According to DFT-HSE06, a (11-20) slab of V3CrAl2C2 in P3m1 (4.3 Å thin film) has a density of states N(E) averaged over approximately EF ± 0.2 eV of 0.282 states/eV per atom.
At the DFT (LDA) level, BaIrGa2 in R-3m shows a density of states N(E) averaged over approximately EF ± 0.2 eV of 0.688 states/eV per atom and an average electron speed at the Fermi level of 5.285 10⁵ m/s.
At the DFT-PBEsol level, a (100) slab of Fe2PtNi in I4/mmm (3.6 Å thin film) shows a density of states N(E) averaged over approximately EF ± 0.2 eV of 0.994 states/eV per atom, a spin polarization near EF of -62.36 % and a largest on-site spin moment of 2.973 Bohr magnetons.
At the rev-vdW-DF2 level, a freestanding sheet of Hf2NbTe2 in I4/mmm (layer count 2) (remark: doubtful) shows a density of states N(E) averaged over approximately EF ± 0.2 eV of 0.521 states/eV per atom.
According to HISS, a (001) slab of NpSi in Cmcm (17.0 Å thin film) has a density of states N(E) averaged over approximately EF ± 0.2 eV of 0.469 states/eV per atom.
According to DFT-HSE06, a (100) slab of Sr2Ag2In in C2/c (20.5 Å thin film) has a density of states N(E) averaged over approximately EF ± 0.2 eV of 0.466 states/eV per atom.
According to SOGGA, a (001) slab of VNi3 in Pmmn (8.7 Å thin film) has a density of states N(E) averaged over approximately EF ± 0.2 eV of 0.954 states/eV per atom.
According to DFT-PBEsol, SrScAs in I4/mmm has a density of states N(E) averaged over approximately EF ± 0.2 eV of 1.224 states/eV per atom, an isotropic shear modulus μ (Hill approximation) of 31.60 GPa, a polycrystalline Young's modulus (Hill) of 78.78 GPa, an elastic constant C11 of 96.85 GPa, an elastic constant C12 of 37.16 GPa and an elastic constant C13 of 26.67 GPa.
According to DFT-HSE06, Fe2Co3Pt5 in P4/mmm has a density of states N(E) averaged over approximately EF ± 0.2 eV of 0.409 states/eV per atom, a spin polarization near EF of -47.89 % and a largest on-site spin moment of 3.448 Bohr magnetons.
According to DFT-PBEsol, a (10-10) slab of PdZn5 in P-62m (12.2 Å thin film) has a density of states N(E) averaged over approximately EF ± 0.2 eV of 0.210 states/eV per atom.
According to TM, CoGa2Al6 in Immm has a density of states N(E) averaged over approximately EF ± 0.2 eV of 0.259 states/eV per atom.
At the DFT-HSE06 level, the (100) surface of YbCuAs2 in P4/nmm (9.7 Å film) shows a density of states N(E) averaged over approximately EF ± 0.2 eV of 0.531 states/eV per atom.
At the rMS-RPBEl level, Mg4Pt2GaGe in P-6m2 shows a density of states N(E) averaged over approximately EF ± 0.2 eV of 0.163 states/eV per atom.
According to WC, a (11-20) slab of Ag6Cu in R-3m (4.3 Å thin film) (remark: doubtful) has a density of states N(E) averaged over approximately EF ± 0.2 eV of 0.404 states/eV per atom.
According to DFT-r2SCAN, HfCu4Zn4 in I4/mmm has a density of states N(E) averaged over approximately EF ± 0.2 eV of 0.289 states/eV per atom.
According to DFT-r2SCAN, a (100)-oriented slab of zirconium monosulfide (approx. thickness 9 Å, O instead of the outermost S) has a density of states N(E) averaged over approximately EF ± 0.2 eV of 0.577 states/eV per atom.
According to DFT-r2SCAN, a (11-20) slab of WMoCr in P3m1 (4.3 Å thin film) (remark: doubtful) has a density of states N(E) averaged over approximately EF ± 0.2 eV of 1.163 states/eV per atom.
At the r2SCAN-L level, CaSc4Ga5 in P4/mmm shows a density of states N(E) averaged over approximately EF ± 0.2 eV of 0.499 states/eV per atom.
At the DFT-PBEsol level, the (010) surface of InAlSb2 in Cm (11.2 Å film) (remark: doubtful) shows a density of states N(E) averaged over approximately EF ± 0.2 eV of 0.458 states/eV per atom.
At the optB88-vdW level, V5Ir4Pt in P4/mmm shows a density of states N(E) averaged over approximately EF ± 0.2 eV of 1.066 states/eV per atom.
According to DFT (LDA), a (110)-oriented slab of AuAg8 (film thickness ~12 Å, {100}-oriented with respect to the parent cubic axes) has a density of states N(E) averaged over approximately EF ± 0.2 eV of 0.308 states/eV per atom.
According to DFT-r2SCAN, a (110) slab of CaInAs in P4/nmm (11.7 Å thin film) has a density of states N(E) averaged over approximately EF ± 0.2 eV of 0.243 states/eV per atom.
According to vdW-DF3-opt2, the (11-20) surface of HfCu2 in P6/mmm (10.6 Å film) has a density of states N(E) averaged over approximately EF ± 0.2 eV of 0.807 states/eV per atom.
According to DFT-HSE06, a (010) slab of YNbN2 in Pnma (8.1 Å thin film) has a density of states N(E) averaged over approximately EF ± 0.2 eV of 0.239 states/eV per atom.